{"formula": "orthorhombic rubidium pentafluoroantimonate", "sg": "Cmcm", "xc": "r2SCAN meta-GGA", "mean electron effective mass [electron masses]": 1.06}
{"formula": "orthorhombic SiS2", "sg": "Ibam", "case": "+1.8% shear strain between [100] and [010]", "xc": "HSE06+D3(BJ)", "calculated band gap [eV]": 3.9}